Simulation summary

A Ga atom (bonded to 5 O at 1.85 to 2.14 Å) in a-InGaZnO4 (low density, 5.53 g/cc) (defect-free, quenched sample 3) was studied in r2SCAN with semicore states (remark: such values missed their lab check; a learned potential made the glass), where its quadrupole coupling C_Q of ⁷¹Ga equals 10.9 MHz.